compound	space group	case	method	cubic anharmonic force as a percentage of the harmonic force at classical thermal displacements	100 × τ<sub>4ph</sub>⁻¹/τ<sub>total</sub>⁻¹ for heat-carrying modes	100 × κ<sub>C</sub>/(κ<sub>P</sub> + κ<sub>C</sub>)
monoclinic SiAs	C2/m	absolute temperature 600 K	r2SCAN+rVV10	20	12	1
Ba4TeSeI2	P2/m	evaluated at temperature T = 300 K	r2SCAN+rVV10	22	17	3